Simulation summary

According to HSE06 on r²SCAN geometries, an O atom (bonded to 3 Ga; 3.39 Å from the defect) at an O vacancy holding two H (charge 0; as two H on metals; the missing O was bonded to 2 Ga and 1 Zn; nearest metals Ga at 1.8 Å, Ga at 2.4 Å, Zn at 2.6 Å, Ga at 3.0 Å and Ga at 3.6 Å) in amorphous InGaZnO_x (In/Ga/Zn molar ratio 1/4/1) (remark: such values missed their lab check; a learned potential made the glass; includes a lasting rearrangement of the glass) has an oxygen-17 quadrupolar coupling C_Q of 6.00 MHz.
According to detailed balance with unit sticking on r²SCAN+rVV10//rev-vdW-DF2, CH3CH(CH3)CH3 adsorbate on Ni2Al3(10-11), Al-terminated (remark: the same calculation in rev-vdW-DF2 missed its lab check on binding energies) has a log10(kd/s⁻¹) for desorption at 200 °C of 11.3, a log10(kd/s⁻¹) for desorption at 300 °C of 11.9 and a log10(kd/s⁻¹) for desorption at 400 °C of 12.3.
At the harmonic transition-state theory on rev-vdW-DF2 level, the surface reaction cyclo[CCCHCHCHCH](a) → CCHCHCHCHC(a) on the Pt(111) facet (remark: this method missed its lab check on barriers) shows a log10(kf/s⁻¹) at 200 °C of -0.2, a log10(kf/s⁻¹) at 300 °C of 2.1, a log10(kf/s⁻¹) at 400 °C of 3.8 and a 300 °C reverse rate constant, log10(k/s⁻¹) of 1.0.
At the transition-state theory with Eckart tunneling on CCSD(T)//ωB97X-D3(BJ) level, the ligand redistribution AlHF2(g) + SiH4(g) → AlH2F(g) + SiH3F(g) (remark: not checked against measurements) shows a log10 of the bimolecular rate constant in cm³/(molecule·s) at 100 °C (high-pressure limit) of -21.3, a log10 of the bimolecular rate constant in cm³/(molecule·s) at 200 °C (high-pressure limit) of -19.5, a log10 of the bimolecular rate constant in cm³/(molecule·s) at 300 °C (high-pressure limit) of -18.3 and a log10 of the bimolecular rate constant in cm³/(molecule·s) at 400 °C (high-pressure limit) of -17.5.
At the harmonic transition-state theory on rev-vdW-DF2 level, the surface step CH2CHCHCH* + O* → CH2CHCCH* + OH* on the (100) face of rhodium (remark: this method missed its lab check on barriers) shows a common logarithm of the rate constant of the forward reaction in s⁻¹ per site, at 200 °C and unit coverages of 0.7, a common logarithm of the rate constant of the forward reaction in s⁻¹ per site, at 300 °C and unit coverages of 2.8, a common logarithm of the rate constant of the forward reaction in s⁻¹ per site, at 400 °C and unit coverages of 4.3 and a log10 of the reverse reaction rate per site in s⁻¹ at unit coverages and 300 °C of -0.6.
At the RPBE//rev-vdW-DF2 level, CH3CCH2(a) → CH2CCH2(a) + H(a) on the Al-terminated (100) face of NiAl (remark: not checked against measurements) shows a surface reaction energy ΔE, each adsorbate in its own cell of -0.32 eV.
At the LAK on r²SCAN geometries level, cubic ZnS:Al (F-43m) with Al_Zn on 1.56% of Zn sites, 4.0×10²⁰ cm⁻³ (neutral dopants in a periodic supercell, undoped r2SCAN lattice parameters, without SOC) (remark: not checked against measurements) shows a v_doped/v_undoped (band velocity at the Fermi surface, supercell folding corrected) of 0.99, a spectral weight retained by the unfolded band at EF of 98 %, a relative Al weight in the band's Fermi-surface states of 1.4 % and a pre-doping band weight on the replaced atom at EF of 0.7 %.
According to transition-state theory on RPBE with PBEsol's prefactor, Co/Pd(111) (single adatom, B step, triangular microfacet) (remark: the same calculation in r2SCAN+rVV10 missed its lab check on barriers; the adatom is metastable, as it's lower once it enters or rearranges the surface; the slab's magnetism may be an artefact) has an edge-diffusion jump rate per path along the base of the step at 25 °C of 9.1e+07 s⁻¹, an edge-diffusion jump rate per path along the base of the step at 100 °C of 6.8e+08 s⁻¹, an edge-diffusion jump rate per path along the base of the step at 250 °C of 6.7e+09 s⁻¹ and an edge-diffusion jump rate per path along the base of the step at 400 °C of 2.4e+10 s⁻¹.
According to B3LYP-D4/C-PCM, the second transition state in the aqueous oxidation of the Si-Si bond of SiH2(SiH3)-SiH3 (a cluster model of silicon) by HO2⁻ (6 further explicit waters, etchant at 1 mol/L, multistep oxidation; at this point: Si-O forms, Si-Si breaks and O-O breaks) has a Si–Si_LG distance (LG: leaving group) of 2.472 Å, an absolute value of the imaginary frequency of 540 cm-1, a forming Si–O bond distance of 2.565 Å and an angle between the incoming and leaving groups at the reaction center of 41 degrees.
According to HSE06 at r²SCAN's lattice, O on P's site next to Si on In's site in zinc-blende InP (F-43m) (charge 0, Cs symmetry, local vibrational mode: the 2nd highest of 8, an asymmetric P-Si-P stretch) has a harmonic wavenumber for a supercell of 64 lattice sites with single-k-point sampling of 451 cm-1.
At the PBEsol level, Ni diffusing along the (10-12)[1-210] STGB of hcp Ru (remark: the same calculation in r2SCAN missed its lab check) shows an E(substitutional Ni) − E(most stable Ni state there) of 0.00 eV, an energy of the Ni_Ru–v_Ru pair above the most favourable Ni configuration there of 1.52 eV and an energy penalty for Ni as an interstitial or interstitialcy relative to its most stable state there of 3.40 eV.
At the RPBE on r²SCAN geometries level, Ta on Zr's site in amorphous Ni50Zr50 (mean over sites) (remark: not checked against measurements; a learned potential made the glass; only 2 sites gave a value) shows an E_f of the substitutional defect relative to bulk Ta and bulk Zr of 0.43 eV.
At the HSE06//r²SCAN+rVV10 level, initially bare α-MoO3(010), after replacing 7.0 O per nm² by S (1.29 nm² cell) (remark: the slab may be too thin) shows a valence band maximum of the slab's upper half relative to vacuum of -7.59 eV and a CBM of the slab's upper half vs. vacuum of -4.89 eV.
At the r²SCAN+rVV10//rev-vdW-DF2 level, Si2H6 adsorbed on Si-terminated NbSi2(10-12) precovered with 9.1 Cl per nm² (1.53 nm² cell) (remark: the same calculation in rev-vdW-DF2 missed its lab check on clean surfaces; the surface itself rearranges; the layer rearranges into a lower form than its reference; an adsorbed state may be short-lived; it may split as it lands; the layer has a lower arrangement that the search missed; the search may have missed a lower arrangement of the layer; may include a further rebuilding of the surface; it binds differently on the clean surface) shows an adsorption energy difference from the bare surface (positive if weaker) of 0.69 eV.
According to G0W0@ωB97X-D3(BJ)//ωB97X-D3(BJ), gaseous GaCl(OiPr) (name: chloro(isopropoxo)gallium) (remark: not checked against measurements) has a negative of the energy of occupied level 7 relative to vacuum, counted from the highest, degenerate levels grouped of 11.8 eV, a negative of the energy of occupied level 8 relative to vacuum, counted from the highest, degenerate levels grouped of 12.9 eV, a negative of the energy of occupied level 9 relative to vacuum, counted from the highest, degenerate levels grouped of 13.1 eV, a negative of the energy of occupied level 10 relative to vacuum, counted from the highest, degenerate levels grouped of 13.2 eV, a negative of the energy of occupied level 11 relative to vacuum, counted from the highest, degenerate levels grouped of 13.5 eV and a negative of the energy of occupied level 12 relative to vacuum, counted from the highest, degenerate levels grouped of 14.2 eV.
According to r²SCAN-D4/SMD//B3LYP-D4, the wet chemical oxidation of the Ge-Sn bond in GeSn (cluster model GeF3-SnH3) by HO2⁻ in water (microsolvated by 3 additional H2O, c(etchant) = 1 mol/L, oxidation in multiple steps) (remark: this method missed its lab check; another path, with a much lower barrier, may be taken instead; a lower path may exist) has an effective activation Gibbs energy at 25 °C (maximum rise above the lowest preceding minimum, reactants and off-path minima included) of 57.9 kJ/mol and a log10 of the pseudo-first-order Eyring rate constant per bond in s⁻¹ at 25 °C and 1 mol/L etchant of 2.7.